Task: estimate the PBE result for the (100) surface plane of MnP-type NiGe (10.8 Å film).
Answer: work function 4.60 eV

Task: estimate the SevenNet-l3i5 (machine-learned potential) result for the (010) surface plane of HfZrO₄ in Pmmn, orthorhombic (7.1 Å film).
Answer: surface energy 0.89 J/m2

Task: estimate the rev-vdW-DF2 result for a two-dimensional (2D) nanosheet of Hf₂SSe₂Te in Pm, monoclinic (4 layers) (remark: doubtful).
Answer: work function 5.04 eV

Q: What does rev-vdW-DF2 give for Sb_Te (site 2 of 4) in SnGe₄STe₄ in Cm, monoclinic (1 in 12)?
A: The substitution energy is 0.73 eV.

Task: estimate the PET-OMAD-S (machine-learned potential) result for InBi in P6₃/mmc, hexagonal (remark: doubtful: it relaxed to a cell whose proportions differ from the given one's by over 8%).
Answer: formation energy 0.08 eV/atom

Q: What does PBE give for the (001) surface of Cd in Fm-3m (9.0 Å film)?
A: The work function is 4.05 eV.
When Cd (P63/mmc) is measured, the work function is 4.1 eV (value at 0 K).

Q: What does r²SCAN give for Ca₄InBi in P4mm, tetragonal?
A: The volume is 34.0 Å³/atom.

Task: estimate the PBE+D3(BJ) result for neutral v_Ga (site 3 of 3) in Ga₃AlO₆ in R3, rhombohedral (40-atom cell, from the pure elements) (remark: doubtful: it includes the strain energy of another functional's geometry).
Answer: formation energy 9.71 eV

Task: estimate the PBE result for the (010) surface of ZnSiS3 in Cc (16.7 Å film).
Answer: ionization energy 5.99 eV

Task: estimate the rev-vdW-DF2 result for TaV₂B₆ in R-3m, rhombohedral.
Answer: formation energy -0.72 eV/atom

Task: estimate the PBEsol result for Rb₂AlGaO₄ in I-4m2, tetragonal.
Answer: volume 17.2 Å³/atom

Q: What does PBEsol give for neutral v_N (site 6 of 6) in In₄GaAlN₆ in P3m1, trigonal (36-atom cell, from the pure elements)?
A: The formation energy is 1.39 eV.

Q: What does PBEsol give for the (11-20) surface plane of InGaP₂ in P3m1, trigonal (8.1 Å film)?
A: The electron affinity is 3.84 eV.

Q: What does PBEsol give for Cu_Ni (next to 6 Al and 7 Ni) in Ni₅Al₃ in Cmmm, orthorhombic (under -2% of biaxial strain in the (001) plane ({110} on the underlying tetragonal axes), 5% Cu)?
A: The lattice constant a is 6.449 Å, the lattice constant b is 7.241 Å, the lattice constant c is 3.808 Å, the mean distance from the doped site to its 13 nearest neighbours is 2.562 Å and the change in volume per atom is 0.358 %.

Task: estimate the PBEsol result for HfNb₂CN₂ in P-3m1, trigonal.
Answer: density of states within about 0.4 eV of the Fermi level 0.364 states/eV per atom

Q: What does PET-OMat-S (machine-learned potential) give for a sheet of VSn3S8 in P-3m1 (1 layer) (remark: doubtful: it includes the strain energy of another functional's geometry)?
A: The formation energy is -0.45 eV/atom.

Q: What does PBE give for Si substituting for As (site 2 of 6) in GaAlAs2 in Cm (16.7% Si)?
A: The lattice constant a is 18.10 Å, the lattice constant b is 4.038 Å, the lattice constant c is 7.972 Å, the mean distance from the doped site to its 4 nearest neighbours is 2.471 Å and the change in volume per atom is -0.473 %.

Task: estimate the PBE result for NbWTe4 in P-6m2.
Answer: density of states within about 0.4 eV of the Fermi level 0.471 states/eV per atom

Task: estimate the rVV10 result for neutral W_Mo (site 1 of 2) in Mo₃WS₈ in Imm2, orthorhombic (24-atom cell, from the pure elements).
Answer: formation energy 0.22 eV

Q: What does PBE give for the (010) surface plane of orthorhombic MgSiN₂ in Pna2₁, orthorhombic (9.7 Å film)?
A: The surface energy is 1.93 J/m2.

Q: What does PBE give for O_N (site 1 of 8) in Ta₃Nb₅N₈ in P3m1, trigonal (12.5% O)?
A: The density of states within about 0.4 eV of the Fermi level is 0.200 states/eV per atom.

Task: estimate the r²SCAN result for Si substituting for Ga (site 1 of 2) in InGa4AlP6 in R3 (1 in 8).
Answer: lattice constant a 6.761 Å, lattice constant c 19.12 Å, mean distance from the doped site to its 4 nearest neighbours 2.273 Å and change in volume per atom -0.593 %

Task: estimate the r²SCAN result for Ce substituting for Si (6-fold site) in Si3N4 in I41/amd (1 in 12).
Answer: calculated widest gap near the Fermi level 1.984 eV and calculated gap between filled and empty levels 1.984 eV
Measurements on undoped Si3N4 (amorphous) find a band gap of 5.0 eV (stoichiometric).

Q: What does PBE give for neutral Se_S (site 3 of 4) in Cd₃Hg₂S₄Se in Cm, monoclinic (30-atom cell)?
A: The calculated gap between filled and empty levels is 0.039 eV.